{"compound": "wurtzite-structure Zn0.67Mg0.33O with 4.17% cation-site occupancy by tin and 4.17% charge-compensating metal-site vacancies", "system": "zero stress, one Zn28Mg16Sn2O48 special quasirandom structure (SQS), single-domain", "method": "r²SCAN+rVV10", "remark": "this method missed its lab check", "d31 [pm/V]": -17.5, "d15 [pm/V]": -8.4}
{"compound": "(Mg, Ta)-codoped w-AlN with Mg on 33.3% and Ta on 16.7% of cation sites", "system": "zero stress, one Al24Mg16Ta8N48 special quasirandom structure (SQS), single-domain", "method": "HSE", "remark": "the same calculation in r2SCAN+rVV10 missed its lab check; uncertain, as one strain is very soft", "d31 [pm/V]": -12.1, "d15 [pm/V]": -1.8}